Computed values

- wurtzite aluminum nitride (space group P6<sub>3</sub>mc), substitutional Sc on the Al site (Sc<sub>Al</sub>), 1 × 10²⁰ neutral defects per cubic centimeter: HSE06 (partly with r2SCAN force constants) + T-matrix and Boltzmann transport (remark: the same calculation in r2SCAN missed its lab check) mean phonon scattering rate at 2 THz due solely to defect-induced IFC changes 0.29 ns⁻¹, mean phonon scattering rate at 3 THz due solely to defect-induced IFC changes 1.6 ns⁻¹, mean phonon scattering rate at 4 THz due solely to defect-induced IFC changes 6.5 ns⁻¹, mean phonon scattering rate at 6 THz due solely to defect-induced IFC changes 77 ns⁻¹, mean phonon scattering rate at 8 THz due solely to defect-induced IFC changes 52 ns⁻¹, mean phonon scattering rate at 12 THz due solely to defect-induced IFC changes 12 ns⁻¹